1. amorphous InGaZnO4, In atom (bonded to 5 O; to 6 O without the defect; 2.66 Å from the defect) at an O vacancy (charge +2; the missing O was bonded to 2 In and 2 Ga; nearest metals In at 2.2 Å, Ga at 2.3 Å, Ga at 2.4 Å, In at 2.7 Å and Ga at 3.3 Å): r2SCAN (remark: such values missed their lab check, which had only other elements; a learned potential made the glass) QCC C_Q for In-115 -317 MHz, asymmetry parameter of the nuclear quadrupole interaction 0.76
2. diamond-cubic germanium (space group Fd-3m), pair made of a substitutional In atom and a lattice vacancy (InGe–VGe), at the measured lattice, charge 0, spin 1/2, about C2h symmetry, nucleus: Ge with 3 Ge at 2.45 to 2.49 Å and 1 In at 2.90 Å, 3.8 Å from the atom with the most spin, mean of 4 alike: HSE06 (remark: probably depends on the cell's size; sensitive to the k-mesh; rough, as it's sensitive to the k-mesh; the isotropic part lacks core polarization) a_iso(⁷³Ge) -11.9 MHz, ⁷³Ge dipolar hyperfine constant T (A∥ = a_iso + 2T) -1.79 MHz
3. monoclinic HfO2 (space group P21/c), Y on Hf's site next to interstitial F, charge -2, atom: Y with 7 O at 2.19 to 2.42 Å and 1 F at 2.43 Å, part of the defect: HSE06 ΔSCF on r2SCAN geometries (remark: such values missed their lab check, which had only other elements) Y 3d binding energy minus that of yttrium substituting for hafnium in charge state -1 0.13 eV
4. w-aluminium nitride, pair made of substitutional Be on the Al site and a N-site vacancy (BeAl–VN), charge -1, spin 1/2, about Cs symmetry, nucleus: Al with 4 N at 1.86 to 1.91 Å, 5.86 Å from the atom with the most spin, mean of 2 alike: DD-PBE0 on HSE06 geometries (remark: the sign means little, as η is near 1) e²qQ/h of ²⁷Al 2.82 MHz
5. SiO2 on 4H-SiC(11-20), O atom (bonded to 2 Si at 1.62 to 1.63 Å with an angle of 139°; 3.2 Å from the defect's centre; 3.5 Å into the amorphous SiO2 from the other interface) at interstitial C (charge -1; spin moment 1 μB; 4.5 Å into the amorphous SiO2 from the interface) in a stack: PBEsol ΔSCF on HSE06 geometries (remark: atoms' shifts narrowly missed their lab check; one small model of the interface) contribution of initial-state effects to the oxygen 1s XPS shift compared with the same atom without the defect -0.28 eV, final-state contribution to the O 1s core-level shift relative to the same atom without the defect -0.03 eV
6. elementary step SiHCl3* → SiHCl2* + Cl* on the Ni/Si-terminated NiSi(111) surface precovered by 0.6 iPr-dad nm⁻², 1.54 nm² cell, iPr-dad: 1,4-diisopropyl-1,4-diazabutadiene: r2SCAN+rVV10//rev-vdW-DF2 (remark: not checked against measurements) energy of reaction with all species adsorbed separately -1.70 eV
7. the reaction IrF6* → IrF5* + F* on Ir(211) precovered with 7.3 O per nm², 1.09 nm² cell: harmonic transition-state theory on RPBE//rev-vdW-DF2 (remark: the layer rearranges into a higher form than its reference, and a lower one may exist; may be too fast, as any rise to the separated fragments isn't counted) log10 of the forward rate coefficient in s⁻¹ at 200 °C 1.8, log10 of the forward rate coefficient in s⁻¹ at 300 °C 3.7, log10 of the forward rate coefficient in s⁻¹ at 400 °C 5.1
8. β-ZrF4(100) with one extra ZrF4 unit, ligand transfer F* + AlCl(CH3)2 → Cl* + AlF(CH3)2, which hands Cl to the added Zr atom (originally bonded to 6 F; already with 1 Cl in place of as many F), surface area of 1.54 nm² per cell: HSE06-D3(BJ)//r2SCAN+rVV10 (remark: not checked against measurements) energy of the most stable bound state found, relative to the separated reactants -1.75 eV, reaction energy from the most strongly bound state found to the separated products 1.99 eV
9. Ge-Se bond-breaking step in wet etching of GeSe (modeled by the GeH2(OH)-SeGeH3 cluster) by liquid water, direct reaction in pure water with 3 more waters included explicitly, no intermediate adduct: ωB97M-V/C-PCM//B3LYP-D4 (remark: this method missed its lab check) activation free energy at 25 °C (largest rise from the reactants or any earlier minimum) 79.9 kJ mol⁻¹, log10(k_Eyring/s⁻¹) per bond at 25 °C in pure water -1.2
10. dehydrated amorphous SiO2 surface exposing strained silicon atoms and bearing 1.4 free OH groups per square nanometer, C atom (bonded to 2 H and 2 C) of intact adsorbed (3-aminopropyl)triethoxysilane, adsorbed at an areal density of 0.69/nm²: r2SCAN ΔSCF on r2SCAN+rVV10 geometries (remark: its lab check passed, but had no case like this; one small patch, and a learned potential made the glass; the surface is metastable, as it has a lower form) E_B(C 1s) (adsorbate-free surface E_vac = 0, calibrated to one experimental line) 291.04 eV
11. reaction TiCpCl3(g) + 7/6 Si3H8(g) → TiSi2(s) + 3/2 SiCl2(g) + 5/2 C2H2(g) + 14/3 H2(g): rev-vdW-DF2 (remark: this method missed its lab check, putting depositions too far uphill) electronic energy change of the reaction, ΔE 7.55 eV, Gibbs free energy of reaction at 200 °C and 1 bar partial pressure of each gas 3.06 eV, Gibbs free energy of reaction at 300 °C and 1 bar partial pressure of each gas 2.23 eV, Gibbs free energy of reaction at 400 °C and 1 bar partial pressure of each gas 1.39 eV
12. amorphous Al2O3 surface with 7.2 OH groups per nm², band of the O-H stretch of hydrogen-bonded OH bonded to three Al (one mode per cell) at the reacting site before the step O-H* + HfCl4 → O-HfCl3* + HCl, in-plane cell area of 1.1 nm²: PBEsol (remark: such values missed their lab check in r2SCAN+rVV10; one small patch, and a learned potential made the glass; other bonds also changed, which the equation doesn't show) ν̃_harm 1608 cm⁻¹
13. a-Zr2Al2O7, reaction Zr-O + H2 → Zr-H + H-O of one molecule with one Zr-O bond, for cleavage of one 2.23 Å bond selected for a low transition-state energy, where the attacked Zr has 7 O neighbors and the departing O has 3 Zr neighbors, with angles of 87° and 146° to the bond at that O: transition-state theory on r2SCAN+rVV10 (remark: not checked against measurements; a learned potential made the glass; other bonds change too; no tunnelling or back reaction) log10 of the attempt frequency in s⁻¹ at 25 °C, including the zero-point energy factor 13.8, log10 of the attempt frequency in s⁻¹ at 400 °C, including the zero-point energy factor 13.3, log10 of the attempt frequency in s⁻¹ at 900 °C, including the zero-point energy factor 13.0
14. amorphous indium gallium zinc oxide with an atomic ratio of In:Ga:Zn = 2:1:2, Ga atom (bonded to 4 O at 1.83 to 1.90 Å), quenched, defect-free, sample ID 6: r2SCAN with semicore states (remark: such values missed their lab check; a learned potential made the glass) C_Q (e²qQ/h) of ⁷¹Ga 19.9 MHz
15. reaction Rh(cod)(Cp)* → Rh(cyclo[CCHCHCHCH])(cod)* + H* on Rh(211) precovered with 11.2 H per nm², 1.78 nm² cell, cod: 1,5-cyclooctadiene: optB88-vdW//rev-vdW-DF2 (remark: the same calculation in rev-vdW-DF2 missed its lab check on clean surfaces' barriers; an adsorbate's ring lies on the surface, and has nearly left its metal) activation energy from the adsorbed reactant 1.52 eV
16. zircon-type ZrSiO4, pair made of substitutional P on the Si site and a Zr-site vacancy (PSi–VZr), charge -1, C1 symmetry, local vibrational mode: the 3rd highest of 3 found about its light atoms, in a phonon gap: r2SCAN (remark: its lab check passed, but had no case like this) harmonic ¹⁶O → ¹⁸O isotope shift for the defect O atom -8.2 cm⁻¹
17. 4H-carborundum (space group P63mc), pair made of a Si-on-C antisite defect and the H interstitial (Si(C)–H(i)), C(h) site, total magnetization 1 μ_B (q = 0) and 0 μ_B (q = -1), metastable structure at q = -1: r2SCAN (remark: one charge is never the lowest (negative U); such barriers missed their lab check, and real ones can be far lower) classical electron capture barrier at charge 0 from the configuration coordinate diagram 0.11 eV, ΔE_b for e⁻ capture (Marcus), initial charge state 0 0.06 eV, classical activation energy for hole capture at charge -1, from the CC diagram 0.46 eV, Marcus barrier for valence-band hole capture by the -1 charge state 0.15 eV
18. hydroxylated anatase TiO2(001) at a terminal OH coverage of 4.7 nm⁻², C atom (bonded to 3 H and C) of intact adsorbed BuPO3H2, adsorbed at an areal density of 0.78/nm²: r2SCAN on r2SCAN+rVV10 geometries (remark: the real surface's full reconstruction is left out) Bader charge on C in the ground state 0.11 e, Bader charge on C in the core-hole state, including the charge of the hole -1.09 e, extra electrons in the adsorbate's Bader volumes with the core hole relative to the ground state (overestimate of charge transfer) 0.07
19. reaction AlH2(N(CH3)3)* → AlH2* + N(CH3)3* on Al-terminated D023-ZrAl3(110): harmonic transition-state theory on RPBE//rev-vdW-DF2 log10 of the forward rate coefficient in s⁻¹ at 200 °C 7.9, log10 of the forward rate coefficient in s⁻¹ at 300 °C 8.9, log10 of the forward rate coefficient in s⁻¹ at 400 °C 9.6, log10 of the reverse rate coefficient in s⁻¹ per surface site at 300 °C, for unit coverages of the reacting species 8.8
20. the reaction MoI4* → MoI3* + I* on Mo(110) precovered with 3.6 C2H5 per nm², 1.12 nm² cell: harmonic transition-state theory on optB88-vdW//rev-vdW-DF2 (remark: the same calculation in rev-vdW-DF2 missed its lab check on clean surfaces' barriers; the barrier may be too high, as the path starts above the reactants' lowest state; the saddle has no imaginary mode on a rigid slab; the layer rearranges into a higher form than its reference, and a lower one may exist; may be too fast, as any rise to the separated fragments isn't counted) log10 of the reactive uptake coefficient at 300 °C, excluding site blocking by the layer 0.0
21. nitrogen-vacancy–chlorine complex near the interface of Al2SiO5-capped GaN(0001), Ga-face GaN(0001)/Al2SiO5, interface no. 1, 1.5 Å on the GaN side: HSE06 (remark: one site in one model; the defect moves or rebonds away from this site; includes a wider rearrangement of the stack; not checked against measurements) reaction energy ΔE of passivation by atom exchange with Cl2 molecules, for a Fermi level in the middle of the GaN band gap (ΔE < 0 if exothermic) 0.43 eV, ΔE_r of passivation by HCl releasing 1/2 H2 (ΔE_r < 0 exothermic), E_F = midgap of GaN 1.41 eV
22. amorphous In-Ga-Zn oxide (In:Ga:Zn = 4:1:1), In atom (with a share of the trapped electrons; neighbours O at 2.10, 2.13, 2.30 and 2.34 Å; nearest metal In at 3.08 Å; 1.76 Å from the defect) at an O vacancy (charge 0; the missing O was bonded to 4 In; nearest metals In at 1.8 Å, In at 2.0 Å, In at 2.4 Å, In at 2.7 Å and In at 3.6 Å): r2SCAN ΔSCF (remark: not checked against measurements; a learned potential made the glass; it may ionize in a larger cell) XPS chemical shift ΔE_b of the In 3d level relative to its mean in the defect-free film -0.54 eV
23. reaction Ni(iPr-amd)2(g) + Al(C2H5)3(g) → NiAl(s) + 2 CH3CH(CH3)NC(CH3)NC(CH3)CH3(g) + 3 C2H4(g) + 5/2 H2(g), iPr-amd: N,N'-diisopropylacetamidinate: rev-vdW-DF2 (remark: this method missed its lab check, putting depositions too far uphill) electronic energy change of the reaction, ΔE 2.13 eV, Gibbs free energy of reaction at 200 °C and 1 bar partial pressure of each gas -2.42 eV, Gibbs free energy of reaction at 300 °C and 1 bar partial pressure of each gas -3.22 eV, Gibbs free energy of reaction at 400 °C and 1 bar partial pressure of each gas -4.00 eV
24. surface reaction SiH2F* → SiHF* + H* over ZrSi2(021), Si-terminated, axes c < a < b: r2SCAN+rVV10//rev-vdW-DF2 (remark: not checked against measurements) energy of reaction with all species adsorbed separately -0.37 eV
25. clean Ru(0001), C atom (bonded to 3 H and N; one of 6 alike) of intact adsorbed HfCp(NMe2)3, adsorbed at an areal density of 0.99/nm²: PBEsol ΔSCF on r2SCAN+rVV10 geometries (remark: not checked against measurements) work-function-corrected C 1s BE shift (adsorbate-free surface Φ added) relative to C coordinated to 3 H and one N in tris(dimethylamino)cyclopentadienylhafnium vapor -0.09 eV
26. InAs (space group F-43m), under a constant hydrostatic tension of 2 GPa, in tension along [100], other stresses relaxed, stress and strain counted from the hydrostatic state: r2SCAN ρv² of the slowest elastic wave at 30% elongation 3.1 GPa
27. β-phase Si3N4 (0001) surface with areal densities of 6.0 NH2/nm² and 6.0 NH/nm², band of the Si-N stretch of NH2 bonded to Si (mixed with the motion of the slab's own bonds; 6 modes per cell) at the reacting site before the step N-MoF5* + N2H4 → N-MoF4(NHNH2)* + HF (earlier: MoF6 binds at N-H and loses F as HF; one surface proton had also moved), in-plane cell area of 1.5 nm²: PBEsol (remark: not checked against measurements; less sure, as it couples to atoms that were held; rough, from few k-points) IR band intensity per simulation cell (sum over both field directions parallel to the surface) 710 km/mol
28. a-InZnO (In:Zn = 5:1), O atom (bonded to 3 In; 2.71 Å from the defect) at an O vacancy with one H 2.1 Å away (charge -1; as H on metal; the missing O was bonded to 3 In; the metals nearest to the vacant site are In at 1.7 Å, In at 1.8 Å, In at 2.2 Å, In at 3.6 Å and In at 3.9 Å): LAK on r2SCAN geometries (remark: such values missed their lab check; a learned potential made the glass; the structure isn't a minimum in HSE06; metals trap two of the electrons, and in HSE06 such forms are almost never as stable as charge +1) nuclear quadrupole coupling constant C_Q of ¹⁷O -3.67 MHz
29. Pt diffusion along the coincidence interface of Ru(0001) with Ti-terminated TiN(111), 16:13 surface unit cells, twist angle 13.9°, in-plane strain in TiN of 0.3% and 0.3%: PBEsol (remark: the same calculation in r2SCAN missed its lab check; an idealized interface) activation energy Q for diffusion parallel to [2-1-10], incl. any defect formation 4.24 eV, activation energy Q for diffusion parallel to [01-10], incl. any defect formation 4.24 eV, activation energy difference relative to bulk diffusion, along the easiest direction -1.10 eV, activation energy in the easiest direction minus the bulk value, plus the segregation energy -1.76 eV
30. a-InGaO (In:Ga = 3:1), O atom (bonded to 2 In and 2 Ga at 1.85 to 2.44 Å), quenched, defect-free, sample ID 8: r2SCAN with semicore states (remark: such values missed their lab check; a learned potential made the glass) nuclear quadrupole coupling constant C_Q of ¹⁷O 2.85 MHz
31. wurtzite Al0.67Sc0.33N with Ca on 2.08% of the cation sites and Si on 2.08% of the cation sites, stress-free, one quasi-random Al30Sc16SiCaN48 cell: HSE06 on r2SCAN+rVV10 geometries (remark: this method missed its lab check) calculated band gap (counting any defect levels) 4.68 eV
32. Ti2AlC (space group P63/mmc), He at a vacancy trap on the Ti sublattice, He next to 3 Ti, one Al atom moved from its own site to a site of Ti, including the vacancy's formation, He taken from He gas, removed Ti referred to the pure element: r2SCAN (remark: not checked against measurements) solution energy E_sol excluding zero-point energy 5.14 eV, solution energy E_sol including zero-point energy 5.20 eV